Computed values

* Pd3Pr2Ge5 (Ibam, No. 72): r²SCAN imaginary part of the dielectric constant due to interband transitions at 3 eV 13, imaginary part of the dielectric constant due to interband transitions at 5 eV 8.2
* Ga3Mg5 (I4/mcm, No. 140): r²SCAN imaginary part of the dielectric constant due to interband transitions at 3 eV 9.9, imaginary part of the dielectric constant due to interband transitions at 5 eV 2.2
* IrRh3La2Ge4 (P-4m2, No. 115): r²SCAN imaginary part of the dielectric constant due to interband transitions at 0.5 eV 54, imaginary part of the dielectric constant due to interband transitions at 0.75 eV 47, imaginary part of the dielectric constant due to interband transitions at 1 eV 43, imaginary part of the dielectric constant due to interband transitions at 1.25 eV 28, imaginary part of the dielectric constant due to interband transitions at 1.5 eV 18, imaginary part of the dielectric constant due to interband transitions at 2 eV 13
* Bi2La4N (I4/mmm, No. 139): r2SCAN+rVV10 imaginary part of the dielectric constant due to interband transitions at 3 eV 9.0, imaginary part of the dielectric constant due to interband transitions at 5 eV 9.7
* Zn6Au3Y2 (P-62m, No. 189): r²SCAN imaginary part of the dielectric constant due to interband transitions at 3 eV 7.1, imaginary part of the dielectric constant due to interband transitions at 5 eV 6.1
* Fe6CrV (Pm-3, No. 200): r²SCAN imaginary part of the dielectric constant due to interband transitions at 3 eV 22, imaginary part of the dielectric constant due to interband transitions at 5 eV 7.8
* Ca2RuAuN (P4/mmm): r²SCAN imaginary part of the dielectric constant due to interband transitions at 0.5 eV 65, imaginary part of the dielectric constant due to interband transitions at 0.75 eV 46, imaginary part of the dielectric constant due to interband transitions at 1 eV 31, imaginary part of the dielectric constant due to interband transitions at 1.25 eV 18, imaginary part of the dielectric constant due to interband transitions at 1.5 eV 12, imaginary part of the dielectric constant due to interband transitions at 2 eV 9.8
* CuIr2Gd2 (Immm, No. 71): r²SCAN imaginary part of the dielectric constant due to interband transitions at 3 eV 16, imaginary part of the dielectric constant due to interband transitions at 5 eV 7.8
* Zr4BiSbAs2 (P-6m2): r²SCAN imaginary part of the dielectric constant due to interband transitions at 3 eV 17, imaginary part of the dielectric constant due to interband transitions at 5 eV 9.2
* Pt7Rh (Fm-3m, No. 225): r²SCAN imaginary part of the dielectric constant due to interband transitions at 0.5 eV 112, imaginary part of the dielectric constant due to interband transitions at 0.75 eV 69, imaginary part of the dielectric constant due to interband transitions at 1 eV 50, imaginary part of the dielectric constant due to interband transitions at 1.25 eV 40, imaginary part of the dielectric constant due to interband transitions at 1.5 eV 33, imaginary part of the dielectric constant due to interband transitions at 2 eV 23
* In6PdLa (P4/mmm, No. 123): r²SCAN imaginary part of the dielectric constant due to interband transitions at 0.5 eV 68, imaginary part of the dielectric constant due to interband transitions at 0.75 eV 44, imaginary part of the dielectric constant due to interband transitions at 1 eV 32, imaginary part of the dielectric constant due to interband transitions at 1.25 eV 32, imaginary part of the dielectric constant due to interband transitions at 1.5 eV 27, imaginary part of the dielectric constant due to interband transitions at 2 eV 29
* GaRhNiLaSb (P4/nmm, No. 129): r²SCAN imaginary part of the dielectric constant due to interband transitions at 3 eV 8.7, imaginary part of the dielectric constant due to interband transitions at 5 eV 7.4
* FeCoZnGe (I-4m2): r²SCAN imaginary part of the dielectric constant due to interband transitions at 3 eV 14, imaginary part of the dielectric constant due to interband transitions at 5 eV 12
* Ga4RhMg3 (C2/m, No. 12): r²SCAN imaginary part of the dielectric constant due to interband transitions at 0.5 eV 76, imaginary part of the dielectric constant due to interband transitions at 0.75 eV 68, imaginary part of the dielectric constant due to interband transitions at 1 eV 41, imaginary part of the dielectric constant due to interband transitions at 1.25 eV 31, imaginary part of the dielectric constant due to interband transitions at 1.5 eV 29, imaginary part of the dielectric constant due to interband transitions at 2 eV 23
* InRh8Y3 (R3m, No. 160): r²SCAN imaginary part of the dielectric constant due to interband transitions at 0.5 eV 93, imaginary part of the dielectric constant due to interband transitions at 0.75 eV 71, imaginary part of the dielectric constant due to interband transitions at 1 eV 57, imaginary part of the dielectric constant due to interband transitions at 1.25 eV 42, imaginary part of the dielectric constant due to interband transitions at 1.5 eV 42, imaginary part of the dielectric constant due to interband transitions at 2 eV 29
* Ga2Pd2Hf (Pmmn, No. 59): r²SCAN imaginary part of the dielectric constant due to interband transitions at 0.5 eV 72, imaginary part of the dielectric constant due to interband transitions at 0.75 eV 55, imaginary part of the dielectric constant due to interband transitions at 1 eV 40, imaginary part of the dielectric constant due to interband transitions at 1.25 eV 27, imaginary part of the dielectric constant due to interband transitions at 1.5 eV 20, imaginary part of the dielectric constant due to interband transitions at 2 eV 18
* Al2Ni9W (P4/mmm, No. 123): r²SCAN imaginary part of the dielectric constant due to interband transitions at 0.5 eV 42, imaginary part of the dielectric constant due to interband transitions at 0.75 eV 51, imaginary part of the dielectric constant due to interband transitions at 1 eV 56, imaginary part of the dielectric constant due to interband transitions at 1.25 eV 69, imaginary part of the dielectric constant due to interband transitions at 1.5 eV 50, imaginary part of the dielectric constant due to interband transitions at 2 eV 32
* Sc3Pd4Zn4 (Immm): r²SCAN imaginary part of the dielectric constant due to interband transitions at 3 eV 9.7, imaginary part of the dielectric constant due to interband transitions at 5 eV 6.3
* G-phase Ni16Ta6Ge7: r²SCAN imaginary part of the dielectric constant due to interband transitions at 0.5 eV 98, imaginary part of the dielectric constant due to interband transitions at 0.75 eV 61, imaginary part of the dielectric constant due to interband transitions at 1 eV 33, imaginary part of the dielectric constant due to interband transitions at 1.25 eV 23, imaginary part of the dielectric constant due to interband transitions at 1.5 eV 21, imaginary part of the dielectric constant due to interband transitions at 2 eV 26
* Sc2Ga9Al (P4/mmm): r²SCAN imaginary part of the dielectric constant due to interband transitions at 3 eV 14, imaginary part of the dielectric constant due to interband transitions at 5 eV 5.4
* MgGaBi (Pnma): r2SCAN+rVV10 imaginary part of the dielectric constant due to interband transitions at 3 eV 23, imaginary part of the dielectric constant due to interband transitions at 5 eV 4.0
* Ti6ZnC4 (Cmcm): r²SCAN imaginary part of the dielectric constant due to interband transitions at 3 eV 16, imaginary part of the dielectric constant due to interband transitions at 5 eV 10
* InCu2Sm2 (P4/mbm, No. 127): r²SCAN imaginary part of the dielectric constant due to interband transitions at 0.5 eV 63, imaginary part of the dielectric constant due to interband transitions at 0.75 eV 41, imaginary part of the dielectric constant due to interband transitions at 1 eV 35, imaginary part of the dielectric constant due to interband transitions at 1.25 eV 26, imaginary part of the dielectric constant due to interband transitions at 1.5 eV 18, imaginary part of the dielectric constant due to interband transitions at 2 eV 14
* AlAu4Cu2Y (R-3m, No. 166): r²SCAN imaginary part of the dielectric constant due to interband transitions at 0.5 eV 90, imaginary part of the dielectric constant due to interband transitions at 0.75 eV 68, imaginary part of the dielectric constant due to interband transitions at 1 eV 40, imaginary part of the dielectric constant due to interband transitions at 1.25 eV 31, imaginary part of the dielectric constant due to interband transitions at 1.5 eV 21, imaginary part of the dielectric constant due to interband transitions at 2 eV 10
* WRh2O6 (P4_2/mnm, No. 136): r²SCAN imaginary part of the dielectric constant due to interband transitions at 0.5 eV 0.32, imaginary part of the dielectric constant due to interband transitions at 0.75 eV 0.28, imaginary part of the dielectric constant due to interband transitions at 1 eV 0.28, imaginary part of the dielectric constant due to interband transitions at 1.25 eV 1.2, imaginary part of the dielectric constant due to interband transitions at 1.5 eV 3.8, imaginary part of the dielectric constant due to interband transitions at 2 eV 9.4
* Au6Y2Ca (P6/mmm, No. 191): r²SCAN imaginary part of the dielectric constant due to interband transitions at 0.5 eV 72, imaginary part of the dielectric constant due to interband transitions at 0.75 eV 37, imaginary part of the dielectric constant due to interband transitions at 1 eV 22, imaginary part of the dielectric constant due to interband transitions at 1.25 eV 17, imaginary part of the dielectric constant due to interband transitions at 1.5 eV 15, imaginary part of the dielectric constant due to interband transitions at 2 eV 8.4
* CuIrHf2 (P2_1/m, No. 11): r²SCAN imaginary part of the dielectric constant due to interband transitions at 0.5 eV 62, imaginary part of the dielectric constant due to interband transitions at 0.75 eV 60, imaginary part of the dielectric constant due to interband transitions at 1 eV 39, imaginary part of the dielectric constant due to interband transitions at 1.25 eV 32, imaginary part of the dielectric constant due to interband transitions at 1.5 eV 27, imaginary part of the dielectric constant due to interband transitions at 2 eV 18
* MnNiSe2 (P4/mmm, No. 123): r2SCAN+rVV10 imaginary part of the dielectric constant due to interband transitions at 3 eV 7.4, imaginary part of the dielectric constant due to interband transitions at 5 eV 7.7
* AlIr4La2Si3 (P-4m2, No. 115): r²SCAN imaginary part of the dielectric constant due to interband transitions at 3 eV 13, imaginary part of the dielectric constant due to interband transitions at 5 eV 7.9
* Ga2Cu2PdNiHf2 (P-4m2, No. 115): r²SCAN imaginary part of the dielectric constant due to interband transitions at 3 eV 11, imaginary part of the dielectric constant due to interband transitions at 5 eV 13
* β-Ni2ThP2: r²SCAN imaginary part of the dielectric constant due to interband transitions at 0.5 eV 47, imaginary part of the dielectric constant due to interband transitions at 0.75 eV 29, imaginary part of the dielectric constant due to interband transitions at 1 eV 22, imaginary part of the dielectric constant due to interband transitions at 1.25 eV 18, imaginary part of the dielectric constant due to interband transitions at 1.5 eV 20, imaginary part of the dielectric constant due to interband transitions at 2 eV 20
* Zn4Rh5W (P4/mmm, No. 123): r²SCAN imaginary part of the dielectric constant due to interband transitions at 3 eV 14, imaginary part of the dielectric constant due to interband transitions at 5 eV 7.1